Q: What does MACE-MPA-0 (machine-learned potential) give for CaLaRhPt (space group Amm2)?
A: The shear modulus (Hill average) is 25.02 GPa, the Young's modulus (Hill average) is 67.12 GPa, the Poisson's ratio (Hill average) is 0.342, the longitudinal speed of sound in a polycrystal is 3.531 km/s, the transverse speed of sound in a polycrystal is 1.732 km/s and the elastic Debye temperature is 201.5 K.

Task: estimate the PET-OMAD-S (machine-learned potential) result for AgAlS₂ (space group P3m1) (under biaxial strain of +1% in the (101̄0) plane).
Answer: energy relative to the unstrained cell 1.766 meV/atom and mean in-plane stress, positive in tension 1.615 GPa

Q: What does HSE give for PtPdSi4 (space group P4/mmm) (at 15 GPa)?
A: The volume is 15 Å³ per atom.

Task: estimate the r2SCAN+D3(BJ)+SOC result for LaCaCu₂Ga₂ (space group P3̄m1) (keeping the SrCaCu₂Ga₂ lattice).
Answer: density of states within about 0.2 eV of the Fermi level 0.806 states/eV per atom

Task: estimate the SevenNet-l3i5 (machine-learned potential) result for Au₃Co₂NiO₆ (space group C2/m) (remark: not the ground state).
Answer: elastic Debye temperature 290.8 K

Q: What does GGA-PBEsol give for RhAg (space group P3̄m1)?
A: The resistivity from phonons at 300 K (in the basal plane) is 10.39 μΩ cm, the resistivity from phonons at 300 K (along c) is 12.99 μΩ cm, the electron-phonon coupling constant λ is 0.265 and the electrons' mean free path at 300 K is 8.316 nm.

Q: What does HISS give for Ga₄C₃ (space group R3̄m)?
A: The volume is 12 Å³ per atom.

Q: What does HSE06+D3 give for C3ClN (space group P21/m)?
A: The calculated band gap is 5.2 eV.

Task: estimate the r²SCAN result for tetragonal double perovskite Sr2CdWO6 (space group I4/m) (at 6 GPa).
Answer: lowest optical phonon at the zone centre (negative if imaginary) -71.45 cm⁻¹, mean electronic relative permittivity 4.344, long-wavelength refractive index (mean over directions) 2.084 and birefringence (extraordinary less ordinary index) 0.013

Q: What does PET-MAD-S 1.6 (machine-learned potential) give for BaSrZnF₆ (space group Imm2)?
A: The volume is 15 Å³ per atom.

Task: estimate the HSE result for BaAg₂SiSe₄ (space group I222).
Answer: formation energy -0.9 eV per atom

Q: What does HISS give for Au₂Zn (space group Cmc2₁)?
A: The volume is 17 Å³ per atom.

Task: estimate the GGA-PBEsol result for SiC (space group Imm2) (P = 2 GPa).
Answer: lowest optical phonon at the zone centre (negative if imaginary) 302.1 cm⁻¹

Q: What does HSE give for LiNbO₂ (space group P6₃/mmc) (under uniaxial strain of +3% in the [112̄0] direction, other dimensions fixed)?
A: The calculated band gap is 2.1 eV.

Task: estimate the GGA-PBEsol result for WTiAl₁₀ (space group P312).
Answer: bulk modulus 114 GPa

Q: What does PET-OMAD-S (machine-learned potential) give for Al2GaAs3 (space group R3)?
A: The shear modulus (Hill average) is 35.31 GPa, the Young's modulus (Hill average) is 90.48 GPa, the elastic constant C11 is 120.3 GPa, the elastic constant C12 is 51.75 GPa, the elastic constant C13 is 33.48 GPa and the elastic constant C33 is 142.0 GPa.